Computed values

formula	space group	theory	remark	result
Al$_{2}$AsInP$_{2}$	I$\bar{4}$m2, No. 119	DFT-LDA	-	computed lowest direct bandgap 1.573 eV
BaCa$_{2}$La$_{4}$O$_{10}$Sr	I422, No. 97	WC	doubtful: it includes the strain energy of another functional's geometry	formation energy per atom -3.23 eV per atom
MgCu4In	F-43m	r2SCAN meta-GGA	-	cell volume per atom 14.2 Å³ per atom
WPt	P4/nmm	r2SCAN meta-GGA	-	cell volume per atom 15.5 Å³ per atom